{"formula": "AuIn4Sb", "sg": "R-3m", "case": "(11-20) surface, thickness t = 9.2 Å", "xc": "OFR2", "remark": "doubtful: it includes the strain energy of another functional's geometry", "surface energy γ [J/m^2]": 0.50}
{"formula": "LaPd5Ag2", "sg": "I4/mmm", "case": "(100) surface, 6.2 Å film", "xc": "AM05", "remark": "doubtful: it includes the strain energy of another functional's geometry", "surface energy γ [J/m^2]": 1.42}
{"formula": "LaHf2Ir2", "sg": "I4/mmm", "case": "(100) surface, thickness t = 6.7 Å", "xc": "DFT (LDA)", "remark": "doubtful: it includes the strain energy of another functional's geometry", "surface energy γ [J/m^2]": 1.89}
{"formula": "FePt4Pd", "sg": "P4/mmm", "case": "(101) surface, thickness t = 10.6 Å", "xc": "DFT-PBEsol", "surface energy γ [J/m^2]": 2.17}
{"formula": "TiIr8", "sg": "I4/mmm", "case": "(110) surface, thickness t = 11.5 Å", "xc": "DFT-r2SCAN", "surface energy γ [J/m^2]": 2.93}
{"formula": "TaPd", "sg": "P4/mmm", "case": "(110) surface, thickness t = 5.9 Å", "xc": "DFT-PBEsol", "surface energy γ [J/m^2]": 2.56}
{"formula": "NiO2F", "sg": "C2221", "case": "(110) surface, 4.0 Å film", "xc": "DFT-r2SCAN", "remark": "doubtful: the reference from which the result counts may be unsound", "surface energy γ [J/m^2]": 0.40}
{"formula": "SrZrPI", "sg": "R3m", "case": "(11-20) surface, 6.0 Å film", "xc": "rMS-RPBEl", "remark": "doubtful: it includes the strain energy of another functional's geometry", "surface energy γ [J/m^2]": 0.45}
{"formula": "AgCu3", "sg": "Imma", "case": "(110) surface, thickness t = 7.9 Å", "xc": "EAM (force field)", "surface energy γ [J/m^2]": 1.27}
{"formula": "In4AlAs3Sb2", "sg": "R3m", "case": "(11-20) surface, 6.5 Å film", "xc": "DFT-HSE06", "remark": "doubtful: it includes the strain energy of another functional's geometry", "surface energy γ [J/m^2]": 0.49}
{"formula": "HfNb2N", "sg": "P4/nmm", "case": "(100) surface, thickness t = 9.7 Å", "xc": "DFT-r2SCAN", "surface energy γ [J/m^2]": 2.41}
{"formula": "Ba2AuN", "sg": "R-3m", "case": "(11-20) surface, thickness t = 14.0 Å", "xc": "HSE12s+SOC", "remark": "doubtful: it includes the strain energy of another functional's geometry", "surface energy γ [J/m^2]": 0.42}
{"formula": "Fe5Al6", "sg": "Immm", "case": "(001) surface, thickness t = 5.9 Å", "xc": "PBEsol+SOC", "surface energy γ [J/m^2]": 2.14}
{"formula": "Nb3MoCN2", "sg": "Immm", "case": "(100) surface, thickness t = 8.7 Å", "xc": "HISS", "remark": "doubtful: it includes the strain energy of another functional's geometry", "surface energy γ [J/m^2]": 1.92}
{"formula": "IrB2", "sg": "Pmmn", "case": "(100) surface, thickness t = 4.7 Å", "xc": "DFT-r2SCAN", "surface energy γ [J/m^2]": 2.08}
{"formula": "SrPtZn", "sg": "Pnma", "case": "(010) surface, thickness t = 8.9 Å", "xc": "DFT-HSE06", "remark": "doubtful: it includes the strain energy of another functional's geometry", "surface energy γ [J/m^2]": 0.85}
{"formula": "Mg5In", "sg": "Amm2", "case": "(100) surface, thickness t = 6.5 Å", "xc": "DFT-r2SCAN", "surface energy γ [J/m^2]": 0.76}
{"formula": "Sc5PdGa4", "sg": "P4/mmm", "case": "(110) surface, thickness t = 9.4 Å", "xc": "PET-OMAD-S (machine-learned potential)", "surface energy γ [J/m^2]": 1.29}
{"formula": "Cd4ZnS4Se", "sg": "Imm2", "case": "(010) surface, thickness t = 8.1 Å", "xc": "DFT (LDA)", "remark": "doubtful: it includes the strain energy of another functional's geometry", "surface energy γ [J/m^2]": 0.50}
{"formula": "InGa4N2As3", "sg": "R3m", "case": "(11-20) surface, thickness t = 3.7 Å", "xc": "SevenNet-0 (machine-learned potential)", "surface energy γ [J/m^2]": 0.06}
{"formula": "CdHg2ZnS4", "sg": "I-42m", "case": "(100) surface, thickness t = 11.5 Å", "xc": "DFT-PBEsol", "surface energy γ [J/m^2]": 0.70}
{"formula": "NiCu3", "sg": "I4/mmm", "case": "(100) surface, thickness t = 7.1 Å", "xc": "DFT-HSE06", "remark": "doubtful: it includes the strain energy of another functional's geometry", "surface energy γ [J/m^2]": 1.61}
{"formula": "Ag2ZnSiO4", "sg": "I-4", "case": "(100) surface, 9.9 Å film", "xc": "DFT (LDA)", "remark": "doubtful: it includes the strain energy of another functional's geometry", "surface energy γ [J/m^2]": 1.07}
{"formula": "Sc4Pt2CuZn", "sg": "R-3m", "case": "(11-20) surface, 11.5 Å film", "xc": "DFT-HSE06", "remark": "doubtful: it includes the strain energy of another functional's geometry", "surface energy γ [J/m^2]": 1.34}